* reaction Al(N(CH3)2)(CH3)2* → Al(CH3)2* + N(CH3)2* on Mo(110): r²SCAN+rVV10//rev-vdW-DF2 (remark: the same calculation in rev-vdW-DF2 missed its lab check) intrinsic activation energy of the surface step, from the adsorbed reactant 0.45 eV, transition-state energy referenced to the vapour-phase reactant -2.31 eV